Computed values

Calculations on La2Cu3Zn4Ga in P-4m2, tetragonal with r²SCAN yield an ε′(633 nm) of -12 and an ε″(633 nm) of 16. With r²SCAN, we obtain for scandium trialuminide in P6_3/mmc, hexagonal an ε′(633 nm) of -1.6 and an ε″(633 nm) of 30. With r²SCAN, we obtain for La2Ni3AgGe4 in P-4m2, tetragonal an ε′(633 nm) of 1.2 and an ε″(633 nm) of 13. Calculations on Ti3Rh2Au in P4/mmm with r²SCAN yield an ε′(633 nm) of -3.0 and an ε″(633 nm) of 17. With r²SCAN, we obtain for Nb3NiRu2 in Cmmm, orthorhombic an ε′(633 nm) of 6.3 and an ε″(633 nm) of 30. Calculations on Ta4RhIr3 in Pmmm, orthorhombic with r²SCAN yield an ε′(633 nm) of 12 and an ε″(633 nm) of 15. Calculations on Y2RhAl4Ge2 in I4/mmm, tetragonal with r²SCAN yield an ε′(633 nm) of 6.3 and an ε″(633 nm) of 15. Calculations on Ca2Ag4Zn3Ga in P-4m2 with r²SCAN yield an ε′(633 nm) of -19 and an ε″(633 nm) of 8.9. Calculations on Zr2VAgN in P4/mmm with r²SCAN yield an ε′(633 nm) of 6.7 and an ε″(633 nm) of 21. With r²SCAN, we obtain for Zr3Mo in Imm2, orthorhombic an ε′(633 nm) of 0.90 and an ε″(633 nm) of 21. Calculations on LaAuSi in P6_3/mmc, hexagonal with r²SCAN yield an ε′(633 nm) of 2.6 and an ε″(633 nm) of 11. With r²SCAN, we obtain for MoNi9In2 in P4/mmm, tetragonal an ε′(633 nm) of -7.0 and an ε″(633 nm) of 28. Calculations on SrZnBi2 in Pnma, orthorhombic with r2SCAN+rVV10 yield an ε′(633 nm) of 9.9 and an ε″(633 nm) of 12. Calculations on AgMn2Cl6 in P-31m, trigonal with r2SCAN+U yield an ε′(633 nm) of 2.4 and an ε″(633 nm) of 0.66. Calculations on HfZrBi in I4mm with r²SCAN yield an ε′(633 nm) of 11 and an ε″(633 nm) of 25. With r²SCAN, we obtain for BaRhSn in P21/c an ε′(633 nm) of 0.73 and an ε″(633 nm) of 13. With r²SCAN, we obtain for Ag3SnSb in P2_1/m, monoclinic an ε′(633 nm) of -18 and an ε″(633 nm) of 19. With r²SCAN, we obtain for NbMoNi6 in Pmm2, orthorhombic an ε′(633 nm) of 8.0 and an ε″(633 nm) of 40. With r²SCAN, we obtain for La3Ir2Pd2Si4 in Immm, orthorhombic an ε′(633 nm) of 2.7 and an ε″(633 nm) of 13. With r2SCAN+rVV10, we obtain for Zn(NH3)2Cl in C2/c an ε′(633 nm) of 2.3 and an ε″(633 nm) of 0.17. With r²SCAN, we obtain for Ti2Pd2Au in Cmcm, orthorhombic an ε′(633 nm) of 8.2 and an ε″(633 nm) of 21. With r2SCAN+rVV10, we obtain for BaSrPt in C2/m, monoclinic an ε′(633 nm) of -3.4 and an ε″(633 nm) of 6.7. Calculations on La2Pd2Pt6Sb in Amm2 with r²SCAN yield an ε′(633 nm) of -4.4 and an ε″(633 nm) of 20. Calculations on Zr4NiBi2 in I4/mcm, tetragonal with r²SCAN yield an ε′(633 nm) of 4.1 and an ε″(633 nm) of 16. Calculations on PtAsS4 in C2/m, monoclinic with r2SCAN+rVV10 yield an ε′(633 nm) of 11 and an ε″(633 nm) of 3.4. Calculations on Cu2AgZn in Pmmn, orthorhombic with r²SCAN yield an ε′(633 nm) of -20 and an ε″(633 nm) of 6.4. With r²SCAN, we obtain for YMg4Pd in Pmma an ε′(633 nm) of -13 and an ε″(633 nm) of 19. Calculations on ZnSc4Se3 in Cmmm with r²SCAN yield an ε′(633 nm) of -0.87 and an ε″(633 nm) of 10. Calculations on Ba3Pb2PaO9 in P-3m1, trigonal with r²SCAN yield an ε′(633 nm) of 4.7 and an ε″(633 nm) of 1.2. Calculations on Ba3Cu4Si4 in C2/m, monoclinic with r²SCAN yield an ε′(633 nm) of -3.1 and an ε″(633 nm) of 12. With r²SCAN, we obtain for CaMgAg2 in P4/mmm an ε′(633 nm) of -18 and an ε″(633 nm) of 13. With r²SCAN, we obtain for TaPd6In in P4/mmm an ε′(633 nm) of 6.1 and an ε″(633 nm) of 36.